Simulation summary

Crystal & Symmetry & System & Theory & Remark & Result & expt. \\
\hline
RhAl3 & Cmcm & - & DFT (PBEsol) & without LO-TO splitting & highest optical phonon frequency at Γ 391 1/cm & - \\
FrLuTe2 & P6_3/mmc & - & DFT (r2SCAN) & - & lowest zone-center optical phonon frequency (negative if imaginary) 24.76 1/cm & - \\
CaF2-type CoSi2 & - & ε_biax = +1% in the (111) plane & DFT (r2SCAN) & - & electron-phonon resistivity at 300 K 9 μΩ·cm & unstrained CoSi2 (fluorite, Fm-3m): resistivity 15 μΩ cm (298 K, approximate) \\
YRh3Al2 & P6/mmm & - & DFT (PBEsol) & - & volume per atom 16 Å³/atom & - \\
ordered Sn0.5Si0.5O2 & P1 & - & DFT (PBEsol) & - & highest zone-center phonon frequency of the computed cell 1047 1/cm; mixing enthalpy with respect to I-4 SnO2 and I-4 SiO2 5.717 meV per atom & - \\
AgGaTe2 & I-42d & - & rev-vdW-DF2 & - & enthalpy of formation -0.2 eV atom⁻¹ & formation enthalpy -140.2 kJ/mol \\
SrSc2O4 & Cmcm & - & PET-OMAD-S+D3(BJ) (machine-learned potential) & - & average κ_L at room temperature 9.600 W/(m K); isotropic average of the lattice thermal conductivity tensor at room temperature in the absence of isotopic disorder 9.628 W/(m K) & - \\
InBi5S2Se2Te5 & Cm & - & HSE06+D3(BJ) & - & theoretical electronic band gap 1.0 eV & - \\
LaCuIn3 & I4mm & - & WC & - & N(E) within ~0.2 eV of E_F 0.345 states/eV per atom & - \\
ZnHfO3 & Amm2 & - & MACE-MPA-0 (machine-learned potential) & - & volume per atom 18 Å³/atom & - \\
ordered Y2Se0.5S2.5 & P-1 & - & hybrid DFT (HSE06) & - & theoretical electronic band gap 2.5 eV & - \\
Ba3HfTi2O9 & P-3m1 & - & DFT (PBEsol) & - & volume per atom 13 Å³/atom & - \\